[DFT-r2SCAN] Zn2In2Pb3P4 (P-3m1, #164): E_form = -0.1 eV per atom
[DFT-HSE06] Pb4Sc2Y (Immm, #71): E_form = -0.3 eV per atom
[BEEF-vdW] SnAg2SbBi2 (Cm, #8): E_form = 0.1 eV per atom
[RPA@PBEsol] HfSe (P63/mmc) (remark: doubtful: it includes the strain energy of another functional's geometry): E_form = -1.2 eV per atom
[WC] rock-salt TiC (Fm-3m, #225): E_form = -0.9 eV per atom; vs observed: formation enthalpy -184.1 kJ/mol, or -0.954 eV/atom (298.15 K, oxygen bomb calorimetry)
[DFT-r2SCAN] V3Sr2O8 (C2/m, #12): E_form = -2.9 eV per atom
[vdW-DF-cx] Li2NiIn (F-43m): E_form = -0.1 eV per atom
[PET-OMAD-S (machine-learned potential)] RuLaC2 (Cmcm, #63): E_form = -0.2 eV per atom